Computed values

| Formula | Method | Remark | Ea from the adsorbed reactant [eV] |
|---|---|---|---|
| the reaction TaCp(CO)3* → Ta(CO)3* + (Cp)* on Al-terminated Al3Ta(110) | RPBE//rev-vdW-DF2 | the path may rise further; only an estimate, as no saddle converged | 1.53 |